First-principles data

V$_2$TiNbSi$_4$ (Pmmm); PET-OMat-S (machine-learned potential); atomic volume: 14.2 Å^3/atom
ordered Sr$_{0.5}$Ca$_{0.5}$NbO$_3$ (P4/mmm); MACE-MPA-0 (machine-learned potential) (remark: without LO-TO splitting); highest Γ-point phonon frequency: 619 1/cm
ordered Sn$_{0.75}$Ge$_{0.25}$O (Cm); LDA; formation enthalpy: -1.22 eV atom⁻¹
CoRu$_2$Mn (P3m1); PBEsol; net spin moment: 0.12 μB/atom